compound & space group & functional & remark & result \\
\hline
Rb$_{2}$BiF$_{5}$ & Cmcm & DFT-r2SCAN & - & magnetization M 0.00 μB per atom \\
HfMoO$_{2}$(PO$_{4}$)$_{2}$(001) slab & P4/n & DFT-r2SCAN & - & IP 8.61 eV \\
HfZr$_{2}$(001) slab & C2/m & RPBE & - & E$_{ad}$ of O using RPBE -2.81 eV \\
Sc$_{3}$MgNi$_{2}$Ag & P4/nmm & DFT-r2SCAN & - & magnetization M 0.00 μB per atom \\
NdNiAl$_{2}$ & Cmcm & DFT-r2SCAN & - & atomic volume 19.0 Å³ per atom \\
KVTeO$_{6}$ & P2$_{1}$/m & r2SCAN+U & - & atomic volume 15.7 Å³ per atom \\
PdSeO4 & C2/c & DFT-r2SCAN & - & E$_{form}$ -0.55 eV atom⁻¹ \\
Tl$_{2}$TeCl$_{6}$ & Fm$\bar{3}$m & DFT-HSE06 & - & calculated E$_{gap}$ 3.10 eV \\
Pb(AsF6)F3 & C2/c & DFT-r2SCAN & - & E$_{form}$ -2.12 eV atom⁻¹ \\
AlN doped with magnesium (10^16.2 atoms/cm³) and indium (10^19 atoms/cm³) and grown in 10^0 bar of hydrogen at 700 °C and anion share 1 & - & VASP (PBEsol with hybrid band edges) & hydrogen from H2 or its compound with the anion, whichever gives it the lower chemical potential & acceptor level measured from the valence-band edge 1.22 eV \\
Bi$_{2}$Si$_{3}$O$_{6}$(BO$_{3}$)$_{2}$ & I2$_{1}$3 & DFT-r2SCAN & - & energy above the convex hull of competing phases 76 meV atom⁻¹ \\
KMgP & P4/nmm & r2SCAN+rVV10 & - & E$_{form}$ -0.82 eV atom⁻¹ \\